## Zn$_4$S$_2$SeTe [Cm, no. 8]
LDA results
hole mass (harmonic mean over directions): 0.232 m_e

## 3R-InCuO$_2$, (11$\bar{2}$0) facet, 9.9-Å-thick slab
PBEsol results
mean distance to the nearest neighbour: 1.894 Å
distance between the film's outermost nuclei: 8.273 Å
shortest distance between two atoms: 1.801 Å